Simulation summary

When a substitutional Cr atom in Ge (at the measured lattice, charge 0, spin 1, about Td symmetry, nucleus: Cr with 4 Ge at 2.47 to 2.48 Å, part of the defect and with the most spin) is calculated with DD-PBE0 on HSE06 geometries (remark: not checked against measurements; may be spin-contaminated), the quadrupole coupling eQVzz/h of ⁵³Cr is 0.00 MHz. We ran r2SCAN on HSE06 geometries on a substitutional Zn atom complexed with Cr in an interstitial position in Si (charge 0, spin 2, about Cs symmetry, nucleus: Cr with 1 Zn at 2.45 Å and 9 Si at 2.54 to 2.84 Å, part of the defect and with the most spin) (remark: not checked against measurements) and found that its quadrupole coupling eQVzz/h of ⁵³Cr is 11.1 MHz. When Cr on Sn's site in rutile SnO2 (P42/mnm) (charge +2, spin 1, about C2v symmetry, nucleus: Cr with 6 O at 1.67 to 2.26 Å, part of the defect and with the most spin) is calculated with PBEsol on HSE06 geometries (remark: not checked against measurements), the quadrupole coupling eQVzz/h of ⁵³Cr is -31.5 MHz. We ran PBEsol on HSE06 geometries on a Cr-on-Si substitution in sinoite (Si₂N₂O) (charge -2, spin 2, about C1 symmetry, nucleus: Cr with 1 O at 1.90 Å and 3 N at 1.97 to 2.10 Å, part of the defect and with the most spin) (remark: not checked against measurements; the sign means little, as η is near 1) and found that its quadrupole coupling eQVzz/h of ⁵³Cr is 14.8 MHz. We ran r2SCAN on HSE06 geometries on Cr on Hf's site in HfZrO4 (Pc) (polar orthorhombic phase, Hf and Zr in alternate (001) planes, charge -2, spin 2, about C1 symmetry, nucleus: Cr with 5 O at 2.05 to 2.28 Å, part of the defect and with the most spin) (remark: not checked against measurements) and found that its quadrupole coupling eQVzz/h of ⁵³Cr is 20.0 MHz.